Calculated properties

With r²SCAN, we obtain for a Zn atom (bonded to 4 O at 1.93 to 1.99 Å) (the higher in coupling of 2 such) in a-GaZnO (Ga:Zn = 1:2) (non-defective cell, melt-quench realization 6) (remark: such values missed their lab check; a learned potential made the glass) a ⁶⁷Zn NMR quadrupolar coupling parameter C_Q of 11.0 MHz and a η (EFG) of 0.62. Calculations on a Zn atom (with a share of the trapped electrons; neighbours O at 1.93 and 1.97 Å; nearest metal Zn at 2.47 Å; 1.83 Å from the defect) at an O vacancy (charge 0; the missing O was bonded to 5 Zn; nearest metals Zn at 1.7 Å, Zn at 1.8 Å, Zn at 2.0 Å, Zn at 2.1 Å and Zn at 2.5 Å) in a-InZnO (In:Zn = 1:2) with HSE06 on r2SCAN geometries (remark: such values missed their lab check; a learned potential made the glass; it may ionize in a larger cell) yield a ⁶⁷Zn NMR quadrupolar coupling parameter C_Q of 42.5 MHz and a η (EFG) of 0.54.